K₂H₆PbO₆ in R3̄, S incorporated on the O sublattice (S_O), 1-in-24 replacement; r2SCAN+rVV10 (remark: doubtful: it relaxed to a cell whose proportions differ from the given one's by over 8%); substitution energy 2.36 eV
ordered Sc₂Sn₀.₂₅Ge₀.₇₅Se in R3̄m; DFT-PBEsol; density 5.096 g/cm³; mean distance to the nearest neighbour 2.717 Å; lattice constant a 7.692 Å; lattice constant c 19.31 Å; mean distance from Ge to its 6 nearest neighbours 2.706 Å; mean distance from Sn to its 6 nearest neighbours 2.791 Å
VNbO₄ in P2/c, S incorporated on the O sublattice (S_O) (next to 2 Nb and 1 V), 1-in-16 replacement; hybrid DFT (HSE06); substitution energy 4.16 eV
Sc₈CoAu₅Cu₂ in I4/mmm; N12 (remark: doubtful: it includes the strain energy of another functional's geometry); energy of mixing from Sc4Au3Cu and Sc4Co3Cu in the P4/mmm structure 17.00 meV/atom
ordered YSe₀.₇₅S₀.₂₅ in Pm3̄m, neutral S on the Se site (S_Se), supercell size: 32 atoms; MS1; density of states within about 0.4 eV of the Fermi level 0.482 states/eV per atom
MgPtO₃ in R3c; DFT (LDA); calculated widest gap near the Fermi level 1.248 eV; calculated gap between filled and empty levels 1.248 eV
MgTi₄InN₂ in P6̄m2, O incorporated on the N sublattice (O_N), 1-in-8 replacement; hybrid DFT (HSE06); density of states within about 0.4 eV of the Fermi level 0.400 states/eV per atom
trititanium aluminide (Ti₃Al) in P6₃/mmc, Li incorporated on the Ti sublattice (Li_Ti), 1-in-18 replacement; DFT-PBEsol; calculated gap between filled and empty levels 0.000 eV
Li2MgCoN2 in R3m; r2SCAN+rVV10 (remark: not the ground state); volume 9.7 Å³/atom
ordered In₀.₅Ga₀.₅As₀.₂₅Sb₀.₇₅ in P3m1; hybrid DFT (HSE06); calculated band gap 0.00 eV
Zr₂PdGa in P4/mmm, (110) facet, t_film = 10.7 Å; hybrid DFT (HSE06); density of states within about 0.2 eV of the Fermi level 0.498 states/eV per atom
In4GaAsSb4 in Imm2, neutral Sb vacancy (site 3 of 4), 30-atom cell, from the pure elements; DFT (r2SCAN); defect formation energy 2.52 eV